Task: estimate the r2SCAN result for Pd₅Te(010) surface [C2/m] (outermost layer Pd₅Te, subsurface Pd₅Te).
Answer: E_surf 1.10 J/m²

Task: estimate the r2SCAN result for triclinic V₂Sr₂O₇(100) surface (outermost layer 2 O, subsurface O).
Answer: E_surf 0.51 J/m²

Task: estimate the r2SCAN result for the (112̄0) face of natrotantite (Ta₄Na₂O₁₁) (outermost layer 2 O (out of TaO₂), subsurface a half layer of O, 2 Ta, 2 O, Ta (out of TaO₂) and 2 O).
Answer: E_surf 1.03 J/m²

Task: estimate the r2SCAN+rVV10 result for the (101) surface of Cs2CrCl4 [I4/mmm] (ending in half a plane of Cl over Cs).
Answer: E_surf 0.35 J/m²

Q: What does r2SCAN give for Ruddlesden-Popper SnSr₂O₄(110) surface [I4/mmm] (outermost layer a half layer of O, subsurface Sr₂SnO₂)?
A: The E_surf is 1.06 J/m².

Task: estimate the r2SCAN+U result for the (20-1) surface of Co3AsO8 [C2/m] (ending in half a plane of Co over 4 O).
Answer: E_surf 1.33 J/m²

Q: What does r2SCAN+rVV10 give for C₁₈H₃₆La₂O₁₈S₆(011̄) surface [P1̄] (outermost layer H (out of CH₂), subsurface O, H (out of H₂S), a half layer of H, HS (out of H₂S), CH (out of CH₂) and CO)?
A: The E_surf is 0.30 J/m².

Task: estimate the r2SCAN result for the (20-1) surface of Sc5Rh [C2/m] (ending in half a plane of Sc over Sc and Sc).
Answer: E_surf 1.36 J/m²